| formula | space group | case | method | remark | result |
|---|---|---|---|---|---|
| amorphous 5:1:3 indium-gallium-zinc oxide | - | O atom (neighbours In at 2.06 Å (which has 6 O), In at 2.07 Å (5 O), In at 2.08 Å (5 O)), defect-free, quenched sample 3, 1 eV broadening, energy scale calibrated to ZnO's measured peak | r2SCAN with a full core hole | such values missed their lab check; a learned potential made the glass | X-ray absorption onset E_onset at the O K edge (0.25 Mb criterion) 531.59 eV; normalized first moment of the O K-edge XAS spectrum over 528–548 eV 538.14 eV; energy position of peak 1 of 3 in the O K-edge X-ray absorption near-edge structure 533.2 eV; absorption peak position E_peak at the O K edge (peak 2 of 3) 535.4 eV; O K-edge absorption peak energy (3rd of 3 peaks) 539.7 eV |
| hydroxylated α-Al2O3(0001), with 15.3 bridging OH per nm² | - | band of the O-H stretch of hydrogen-bonded OH bonded to two Al (2 modes per cell) at the reacting site before the step O-H* + HfCl4 → O-HfCl3* + HCl, 1.4 nm² cell | PBEsol | not checked against measurements | IR intensity per cell with the field normal to the surface 0.4 km/mol |
| lanthanum(III) oxide | P-3m1 | cleavage along the (0001) plane, A-type structure, cut between atomic planes 1.79 Å apart, with O outermost on both sides | PBEsol on rescaled r2SCAN geometries | not checked against measurements | Griffith work of fracture after relaxation in a 1×1 in-plane cell (both fracture surfaces together) 1.535 J m⁻²; rigid W_sep (both faces together, unrelaxed) 1.554 J m⁻²; ideal cleavage strength (rigid separation, estimated at the opening where the r2SCAN stress peaks) 13.8 GPa |
| Si(111) covered by 1 ML H (one per top Si atom) | - | etch step (*Si)SiF3 + HF(g) + HF(g) → *SiH + HF(g) + SiF4(g) (HF breaking the last Si-Si back bond, with a second HF as the proton's relay; once the site has reacted with 2 HF), 1.15 nm² cell | ωB97M-V//r2SCAN+rVV10 with a CCSD(T) cluster correction | not checked against measurements | total adsorption energy of both molecules before reaction, negative if bound -0.58 eV; energy change of reaction, separated reactants to products after desorption -1.78 eV; reaction energy with products still adsorbed, relative to the separated reactants -2.25 eV; ΔE_des for both gaseous products 0.47 eV |
| reaction CH2CH(O)CHC* + O* → CHCH(O)CHC* + OH* on the Ir(111) surface | - | - | harmonic transition-state theory on rev-vdW-DF2 | this method missed its lab check on barriers; a much lower path may exist | log10(k_f/s⁻¹) at 200 °C, per site at unit coverages -1.4; log10(k_f/s⁻¹) at 300 °C, per site at unit coverages 1.1; log10(k_f/s⁻¹) at 400 °C, per site at unit coverages 2.9; lg(k_rev/s⁻¹) at 300 °C, site-normalised, unit coverages 6.2 |
| bare NiSi(010), in the setting Pnma, whose b is the shortest axis | - | F atom (bonded to Si of the surface) of reacted SiF4 (split into F3Si (on Si) and F (on Si)), coverage 0.89 per nm² | PBEsol ΔSCF on r2SCAN+rVV10 geometries | not checked against measurements; the thin slab distorts; the surface is metastable, as it has a lower form; other products may be lower | F 1s binding energy shift relative to F bonded to Si in gas-phase SiF4 (work function of the adsorbate-free surface added) -4.74 eV |
| 5-fold site on the ScF3(100) surface | - | reaction ScI2* + F* + SiI4(g) → ScI3* + SiFI3(g) at a top Sc atom (originally bonded to 5 F), 1.62 nm² cell | ωB97M-V//r2SCAN+rVV10 | not checked against measurements; a state may be metastable | energy change on ligand uptake 0.68 eV |
| gas-phase protolysis transition state [Al(CH3)3···(CH3)3CNH2]‡ leading to Al((CH3)3CNH)(CH3)2 + CH4 | - | singlet path | ωB97X-D3(BJ) | - | Al···C separation in the bond undergoing cleavage 2.18 Å; MBO of the breaking Al–C bond 0.59; H···N separation in the bond undergoing cleavage 1.35 Å; MBO of the breaking H–N bond 0.36; forming Al–N bond length 1.92 Å; BO_Mayer(Al–N) of the forming bond 0.68 |